Calculated properties

HSE06 predicts that NaBaLaBr6 (P-31c) has a calculated band-gap energy of 5.6 eV.

r2SCAN predicts that Al₇BN₈ (No. 8) has an elastic shear modulus of 139 GPa, an E of 344 GPa, a Poisson coefficient of 0.24, a ρ_calc of 3.30 g/cc, a bulk modulus under hydrostatic loading of 221 GPa and a universal anisotropic index of 0.05.

r2SCAN gives Sc₃VNi₁₂ (No. 123) a B0 of 177 GPa.

r2SCAN predicts that NbMnRhGa (F-43m) has an electronic DOS at the Fermi energy of 0.69 per eV per atom.

r2SCAN gives La₃NiGeS₇ (No. 1) a number of electrons in occupied 5d states per La atom of 1.7, a number of electrons in occupied 4f states per La atom of 0.2, a barycentre of the filled part of the La 4f band referenced to the valence band edge Ev of -2.25 eV, a number of electrons in occupied 3d states per Ni atom of 8.7, a barycentre of the filled part of the Ni 3d band referenced to the valence band edge Ev of -1.80 eV and a number of electrons in occupied 4s states per Ge atom of 1.1.

r2SCAN+rVV10 gives CrPSe₃ (No. 2) a hole mass mh at 7 degrees from [011̄] of 0.96 mₑ, an effective hole mass along a direction tilted 20° from the normal to the b–c plane of 3.8 mₑ and a hole mass mh at 15 degrees from [111] of 9.8 mₑ.

r2SCAN+rVV10 gives Ca3AgSn3Bi2 (P-62m) an optical absorption per unit volume of a small spherical particle in water between 400 and 700 nm of 13 μm²/μm³ and an optical absorption per unit volume of a small spherical particle in water between 700 and 1350 nm of 9.2 μm²/μm³.

r2SCAN+rVV10 predicts that C₁₄H₁₄Cu₂I₂N₄ (No. 2) has a magnitude of the I quadrupole coupling constant of 264 MHz and a highest I NQR frequency of 78.5 MHz.